1. Cs6AgAuO2 (space group P-6m2): DFT (LDA) (remark: doubtful: it includes the strain energy of another functional's geometry) energy of mixing from Cs3AuO and Cs3AgO in the P63/mmc structure 0.594 meV/atom